Simulation summary

crystal  space group  functional  remark  atomic volume [Å3/atom]
WCoPt  Imm2  DFT (r2SCAN)  -  13.6
orthorhombic W₃Mo₃Al₂  Pmm2, no. 25  PET-OMAD-S (machine-learned potential)  -  15.0
cubic Fe₃W  Pm3̄m, no. 221  DFT (PBEsol)  -  11.4
orthorhombic Ag₂SnTiTe₄  Fmm2, no. 42  DFT (r2SCAN)  -  33.5
tetragonal Sr₃CaS₄  P4/mmm, no. 123  hybrid DFT (HSE06)  -  26.5
cubic Mo₃W  Fm3̄m, no. 225  DFT (PBEsol)  -  15.4
tetragonal Ti₃Ni₄Bi₄  I4̄2m, no. 121  hybrid DFT (HSE06)  -  19.3
cubic LiCo₂Si  Fm3̄m, no. 225  PET-OMat-S (machine-learned potential)  -  10.2
monoclinic Sc₃GeTe₂  C2/c, no. 15  DFT (r2SCAN)  -  24.0
Pt6Ge3Si  Amm2  DFT (PBEsol)  -  15.7
tetragonal ZrTi₃V₈N₄  I4mm, no. 107  PET-OMat-S (machine-learned potential)  -  12.2
triclinic Na₃Cu₃P₂S₈  P1, no. 1  PET-OMat-S+D3(BJ) (machine-learned potential)  -  19.4
monoclinic Mn₂Pd₃AgAu₅  Cm, no. 8  PET-OMat-S (machine-learned potential)  -  16.6
MgHfPd2  Cmmm  HSE12  -  17.5
tetragonal Fe₅CoNi₄  P4/m, no. 83  DFT (r2SCAN)  -  11.3
triclinic Zr₈ZnCd₃O₂  P1, no. 1  DFT (PBEsol)  -  18.4
orthorhombic MnFe₂Co₈Ni  Cmm2, no. 35  MEAM (force field)  -  11.3
monoclinic K₂Zn₂ScInCl₁₂  C2, no. 5  hybrid DFT (HSE06)  -  28.4
trigonal KNaPH  P3m1, no. 156  DFT (PBEsol)  -  22.3
tetragonal Na₂H₄InO₄Cl  P4/nmm, no. 129  hybrid DFT (HSE06)  -  13.5
triclinic Au₃In₂Sb₂  P1̄, no. 2  DFT (r2SCAN)  -  24.1
hexagonal Y₆Ni₃PtAg₆  P6̄, no. 174  SevenNet-0 (machine-learned potential)  -  21.1
rhombohedral Sr₃GeN₃  R3̄, no. 148  DFT (PBEsol)  -  18.7
orthorhombic Mo₆C₂AsP  Amm2, no. 38  r2SCAN+D3(BJ)-ATM  -  13.1
orthorhombic CaNi₂O₅  Pmmn, no. 59  DFT (PBEsol)  doubtful  12.7
Cs2InCrI3Cl3  Fmm2  hybrid DFT (HSE06)  -  38.2
W2IrRh3Al2  I4mm  DFT (r2SCAN)  -  14.0
CrSCl  P3m1  r2SCAN+rVV10  -  19.7
ScAg3Zn8  P3m1  DFT (r2SCAN)  -  15.4
orthorhombic Cs₄KRb₃Hg₄Te₄  P222, no. 16  DFT (r2SCAN)  -  42.4
Mo5Se8Te2  Cm  r2SCAN+D3(BJ)  -  21.6
monoclinic FeCo₂Ni₂  Cm, no. 8  DFT (PBEsol)  -  10.5